DFT (r2SCAN) run on monoclinic Hg2Mg3ZnS6 (space group Cm) finished: electron effective mass m* = 0.19 m_e
optB88-vdW run on trigonal HfSi2C3 (space group P3m1) (remark: doubtful) finished: electron effective mass m* = 0.68 m_e
DFT (PBEsol) run on monoclinic CdMg4S2Te3 (space group Cm) finished: electron effective mass m* = 0.18 m_e
HISS run on triclinic Ag2InGaTeSe3 (space group P1) finished: electron effective mass m* = 0.12 m_e
r²SCAN+D4 run on tetragonal Mg2CdZnTe4 (space group I-4) finished: electron effective mass m* = 0.16 m_e
DFT (PBEsol) run on tetragonal Li2MgCdSb2 (space group P-4m2) finished: electron effective mass m* = 0.11 m_e
DFT (r2SCAN) run on Cu2Ga2Se3S (space group C2) finished: electron effective mass m* = 0.10 m_e
DFT (r2SCAN) run on tetragonal Ti2N2S (space group I4/mmm) (remark: doubtful) finished: electron effective mass m* = 0.25 m_e
r²SCAN+D3(BJ) run on trigonal ZrP2O6F2 (space group P-3m1) (remark: doubtful) finished: electron effective mass m* = 1.13 m_e
GLLB-SC run on orthorhombic Hf2N2Se (space group Immm) (remark: doubtful) finished: electron effective mass m* = 0.52 m_e
DFT (r2SCAN) run on triclinic Fe2AsPTe2 (space group P-1) (remark: doubtful) finished: electron effective mass m* = 1.12 m_e
vdW-DF-C09 run on monoclinic Sn4S5Se3 (space group Pm) (remark: doubtful) finished: electron effective mass m* = 0.37 m_e
r²SCAN+SOC run on orthorhombic Cs2PtS2 (space group Immm) (remark: doubtful) finished: electron effective mass m* = 1.03 m_e
TASK run on trigonal InAl3Sb2As2 (space group P3m1) finished: electron effective mass m* = 0.20 m_e
WC run on rhombohedral TlPbTeBr (space group R3m) finished: electron effective mass m* = 0.23 m_e
DFT (LDA) run on KMgBiBr6 (space group P312) finished: electron effective mass m* = 0.73 m_e